Calculated properties

| Compound | Symmetry | Case | Functional | Result | experimental value |
|---|---|---|---|---|---|
| wurtzite CdSe | P63mc | +1% biaxial strain in the (10-10) plane | r²SCAN | theoretical band gap 1.0 eV | unstrained CdSe (P63mc): band gap = 1.74 eV (300 K) |
| MoTe3S8 | R-3m | - | rVV10 | volume 25 Å³ per atom | - |
| Ga2 Hg1 Se2 | R-3m, no. 166 | - | GGA-PBEsol | lattice constant a 3.734 Å; lattice constant c 32.65 Å; density 6.292 g/cm³; mean distance to the nearest neighbour 2.701 Å | - |
| Br4 Cl2 Cs1 Hf1 Li1 | C2, no. 5 | - | r²SCAN | mean distance from the Hf site to its 6 nearest neighbours 2.565 Å | - |
| Sr2Mg3O5 | Immm | - | r²SCAN | theoretical band gap 2.5 eV | - |
| As2 Ca1 Cu2 | P-3m1, no. 164 | - | MS-B86bl | volume 19 Å³ per atom | - |
| Hg1 P2 | Pna2_1, no. 33 | - | DFT-LDA | hole mass (harmonic mean over directions) 0.414 m_e | - |
| Al1 Cu1 Rh1 Ti1 | F-43m, no. 216 | - | PBEsol+DMFT | largest lasting moment of a d shell in the paramagnet 0.164 μB; largest instantaneous moment of a d shell 1.588 μB; mass enhancement of the quasiparticles 1.132 | - |